| crystal | symmetry | system | theory | remark | substitution energy E_sub [eV] |
|---|---|---|---|---|---|
| Hf₂CrB₆ | P3̄1m | substitutional Zr impurity at the Hf site, 1 out of 6 | DFT-HSE06 | - | -0.03 |
| TaNbMoCr | F4̄3m | substitutional Ag impurity at the Mo site, 1 out of 8 | DFT-PBEsol | doubtful | 1.44 |
| Pt₄Cu₂Al₉ | P3m1 | substitutional Ga impurity at the Al site (site 6 of 9), 1 out of 27 | r²SCAN+SOC | doubtful: it includes the strain energy of another functional's geometry | 0.48 |
| Pd₃Ni₄Ge₄ | Imm2 | substitutional Al impurity at the Ge site (9-fold site), 1 out of 12 | rev-vdW-DF2 | doubtful: it includes the strain energy of another functional's geometry | -0.89 |
| La₂CoPt₃Ge₄ | C222 | substitutional Au impurity at the Pt site (4-fold site), 1 out of 9 | DFT-HSE06 | doubtful: it includes the strain energy of another functional's geometry | 0.96 |
| B2 YZn | - | substitutional Ga impurity at the Zn site, 1 out of 16 | DFT-r2SCAN | - | -0.66 |
| Ti₄GaSn | P6̄m2 | substitutional Ge impurity at the Ga site, 1 out of 6 | DFT-r2SCAN | - | -0.36 |
| Nb2ZnAl3 | P63/mmc | Li substituting for Zn, 1 in 6 | PET-OMat-S (machine-learned potential) | - | -0.09 |
| LuTaO₄ | P2/c | substitutional Ir impurity at the Lu site, 1 out of 4 | rev-vdW-DF2 | doubtful: it includes the strain energy of another functional's geometry | 9.04 |
| Y₃InN₂ | P6₃/mmc | substitutional Hf impurity at the Y site (6-fold site), 1 out of 18 | DFT-HSE06 | - | 0.34 |
| Au₂SnBi₂ | P1̄ | substitutional Cd impurity at the Au site (7-fold site), 1 out of 12 | DFT-PBEsol | - | 0.42 |
| Mg₂Pd₅Al | Pbam | substitutional Pb impurity at the Mg site, 1 out of 8 | PET-OMAD-S (machine-learned potential) | - | 1.37 |